Calculated properties

InGaZnO4 (indium gallium zinc oxide) [P2/m, #10], N_{O}–H_{i} center, Ga and Zn ordered in rows, charge 0, Cs symmetry, local vibrational mode: the 3rd highest of 3, a bend or wag of H across its bond to N by r2SCAN meta-GGA → isotope shift of the harmonic wavenumber (¹⁵N in place of ¹⁴N at the defect's N) -0.6 cm-1
β-trisilicon tetranitride [P63/m, #176], C_{Si}–Hf_{Si} center, charge -2, C1 symmetry, local vibrational mode: the highest of 2, mainly a stretch of N-C by r2SCAN meta-GGA → isotope shift of the harmonic wavenumber (¹³C in place of ¹²C at the defect's C) -34.3 cm-1, isotope shift of the harmonic wavenumber (¹⁵N in place of ¹⁴N at an N 1.31 Å from the defect's C) -17.6 cm-1
monoclinic HfO2 [P21/c], N on O's site next to Si on Hf's site, charge -1, at a 4-fold site of O, C1 symmetry, local vibrational mode: the 2nd highest of 2 by r2SCAN meta-GGA (remark: its lab check passed, but had no case like this; may lie within the host's longitudinal optical band) → isotope shift of the harmonic wavenumber (³⁰Si in place of ²⁸Si at the defect's Si) -2.7 cm-1, isotope shift of the harmonic wavenumber (¹⁵N in place of ¹⁴N at the defect's N) -5.9 cm-1
diamond cubic Si [Fd-3m], Au on Si's site next to interstitial C, charge -2, Cs symmetry, local vibrational mode: the highest of 2 by r2SCAN meta-GGA → isotope shift of the harmonic wavenumber (¹³C in place of ¹²C at the defect's C) -32.9 cm-1, isotope shift of the harmonic wavenumber (³⁰Si in place of ²⁸Si at a Si 1.81 Å from the defect's C) -2.9 cm-1
quartz (silicon(IV) oxide) [P3221, #154], C_{Si}–Ga_{Si} center, charge -1, C1 symmetry, local vibrational mode: the 4th highest of 5, in a phonon gap by r2SCAN meta-GGA (remark: its lab check passed, but had no case like this) → isotope shift of the harmonic wavenumber (¹³C in place of ¹²C at the defect's C) -6.6 cm-1
zircon-type hafnium(IV) silicate, P_{Si}–H_{i} center, charge 0, Cs symmetry, local vibrational mode: the 2nd highest of 6, a bend or wag of H across its bond to P by r2SCAN meta-GGA → isotope shift of the harmonic wavenumber (¹⁸O in place of ¹⁶O at an O 1.63 Å from the defect's P) -2.7 cm-1
4H-SiC [P63mc], Al on Si's site next to interstitial O, 4H polytype, charge -1, Cs symmetry, local vibrational mode: the only one, an asymmetric C-O-Si stretch by r2SCAN meta-GGA → isotope shift of the harmonic wavenumber (¹⁸O in place of ¹⁶O at the defect's O) -45.3 cm-1, isotope shift of the harmonic wavenumber (¹³C in place of ¹²C at a C 1.42 Å from the defect's O) -12.1 cm-1
wurtzite GaN [P63mc], Al on Ga's site next to interstitial N, charge -1, C1 symmetry, local vibrational mode: the highest of 8 by r2SCAN meta-GGA → isotope shift of the harmonic wavenumber (¹⁵N in place of ¹⁴N at the defect's N) -24.6 cm-1, isotope shift of the harmonic wavenumber (¹⁵N in place of ¹⁴N at an N 1.49 Å from the defect's N) -9.1 cm-1
cubic yttrium sesquioxide, F_{O}–N_{O} center, charge 0, C1 symmetry, local vibrational mode: the only one by r2SCAN meta-GGA (remark: its lab check passed, but had no case like this; may lie within the host's longitudinal optical band) → isotope shift of the harmonic wavenumber (¹⁵N in place of ¹⁴N at the defect's N) -14.2 cm-1
alpha-Al2O3 [R-3c], C on O's site next to N on O's site, charge +3, C1 symmetry, local vibrational mode: the 2nd highest of 2, shared by the defect's C and N by r2SCAN meta-GGA (remark: its lab check passed, but had no case like this; may lie within the host's longitudinal optical band) → isotope shift of the harmonic wavenumber (¹⁵N in place of ¹⁴N at the defect's N) -8.4 cm-1, isotope shift of the harmonic wavenumber (¹³C in place of ¹²C at the defect's C) -11.5 cm-1, isotope shift of the harmonic wavenumber (¹⁸O in place of ¹⁶O at an O 1.47 Å from the defect's C) -5.3 cm-1
β-gallium sesquioxide, Al_{Ga}–H_{i} center, charge +1, at a 6-fold site of Ga, Cs symmetry, local vibrational mode: the 2nd highest of 2, a bend or wag of H across its bond to O by r2SCAN meta-GGA → isotope shift of the harmonic wavenumber (¹⁸O in place of ¹⁶O at an O 0.97 Å from the defect's H) -2.9 cm-1
HfZrO4 (hafnium zirconate) [Pc, #7], Ga_{Hf}–H_{i} center, polar orthorhombic phase, Hf and Zr in alternate (001) planes, charge 0, C1 symmetry, local vibrational mode: the 2nd highest of 2, a bend or wag of H across its bond to O by r2SCAN meta-GGA → isotope shift of the harmonic wavenumber (D in place of the defect's H) -299.7 cm-1, harmonic H/D wavenumber ratio (D in place of the defect's H) 1.373, isotope shift of the harmonic wavenumber (¹⁸O in place of ¹⁶O at an O 0.98 Å from the defect's H) -1.6 cm-1